[DFT (r2SCAN)] Hf2Zr2Hg2C3 (R-3m): magnetic moment per atom = 0.0 μB/atom